First-principles data

Q: What does r2SCAN molecular dynamics give for one impact of a neutral 35 eV Ar atom on Mo(110)(2×1)-O at half-monolayer coverage, threefold-hollow sites (incident along the normal, aimed at a point 0.1 Å from the highest atom, which is O, on a line that passes 0.10 Å from O 1.1 Å above the top and 1.65 Å from Mo at the top, slab at 0 K, depths below the host's highest atom, negative above it) (remark: one trajectory, not a mean)?
A: The kinetic energy of the substrate at t = 73.2 fs is 14.40 eV, the kinetic energy of the substrate at t = 91.4 fs is 13.33 eV, the kinetic energy of the substrate at t = 109.5 fs is 8.30 eV, the kinetic energy of the substrate at t = 127.5 fs is 8.29 eV, the kinetic energy of the substrate at t = 169.4 fs is 11.48 eV and the kinetic energy of the substrate at t = 336.1 fs is 7.56 eV.